First-principles data

When LiSrP (P6<sub>3</sub>/mmc, hexagonal) (gap: G0W0, wavelength: 589, thickness: 500) is calculated with an independent-particle absorption spectrum (r2SCAN, shifted to G0W0's gap), the calculated optical absorption edge minus bandgap is 0.10 eV, the refractive index at 589 nm is 2.79 and the birefringence value (Δn) at λ = 589 nm is 0.314.
We ran an independent-particle absorption spectrum (r2SCAN+U, shifted to HSE06's gap) on MnUF<sub>6</sub> (Fm-3m, cubic) (gap: HSE06, wavelength: 589, thickness: 500) and found that its calculated optical absorption edge minus bandgap is 0.25 eV, its spread of the absorption onset energy E<sub>onset</sub> between polarisations is 0.10 eV, its α at λ = 589 nm is 0.00 per μm, its photovoltaic efficiency limit for an absorber thickness of 500 nm is 0.2 %, its refractive index at 589 nm is 1.45 and its birefringence value (Δn) at λ = 589 nm is 0.003.
We ran an independent-particle absorption spectrum (r2SCAN+U, shifted to HSE06's gap) on BaMg<sub>2</sub>Mo<sub>3</sub>O<sub>12</sub> (R-3c, rhombohedral) (gap: HSE06, wavelength: 325, thickness: 500) and found that its calculated optical absorption edge minus bandgap is 0.13 eV, its refractive index at 325 nm is 1.96 and its birefringence value (Δn) at λ = 325 nm is 0.023.
We ran an independent-particle absorption spectrum (r2SCAN, shifted to HSE06's gap) on CaSO<sub>4</sub> (calcium sulphate) (Fmm2, orthorhombic) (gap: HSE06, wavelength: 589, thickness: 500) and found that its calculated optical absorption edge minus bandgap is 0.86 eV, its spread of the absorption onset energy E<sub>onset</sub> between polarisations is 0.05 eV, its α at λ = 589 nm is 0.00 per μm, its photovoltaic efficiency limit for an absorber thickness of 500 nm is 0.0 % and its Abbe number is 81.0.
We ran an independent-particle absorption spectrum (r2SCAN, shifted to HSE06's gap) on LiTaNi2Sb2 (I-42d) (gap: HSE06, wavelength: 589, thickness: 500) and found that its calculated optical absorption edge minus bandgap is 0.67 eV, its spread of the absorption onset energy E<sub>onset</sub> between polarisations is 0.02 eV, its α at λ = 589 nm is 43.43 per μm and its photovoltaic efficiency limit for an absorber thickness of 500 nm is 12.9 %.
We ran an independent-particle absorption spectrum (r2SCAN, shifted to HSE06's gap) on SrCaSi (Pnma, orthorhombic) (gap: HSE06, wavelength: 589, thickness: 500) and found that its calculated optical absorption edge minus bandgap is 0.04 eV, its spread of the absorption onset energy E<sub>onset</sub> between polarisations is 0.73 eV, its α at λ = 589 nm is 50.38 per μm, its photovoltaic efficiency limit for an absorber thickness of 500 nm is 26.7 %, its refractive index at 589 nm is 4.29 and its birefringence value (Δn) at λ = 589 nm is 0.889.
When Ag<sub>2</sub>GeTe<sub>3</sub> (Cc, monoclinic) (gap: HSE06, wavelength: 589, thickness: 500) is calculated with an independent-particle absorption spectrum (r2SCAN+rVV10, shifted to HSE06's gap), the calculated optical absorption edge minus bandgap is 0.02 eV, the spread of the absorption onset energy E<sub>onset</sub> between polarisations is 0.08 eV, the α at λ = 589 nm is 27.02 per μm, the photovoltaic efficiency limit for an absorber thickness of 500 nm is 13.8 %, the refractive index at 589 nm is 3.04 and the birefringence value (Δn) at λ = 589 nm is 0.312.
When Ca<sub>3</sub>P<sub>3</sub>N<sub>7</sub> (P2/c, monoclinic) (gap: G0W0, wavelength: 589, thickness: 500) is calculated with an independent-particle absorption spectrum (r2SCAN, shifted to G0W0's gap), the calculated optical absorption edge minus bandgap is 0.13 eV, the refractive index at 589 nm is 2.02 and the birefringence value (Δn) at λ = 589 nm is 0.051.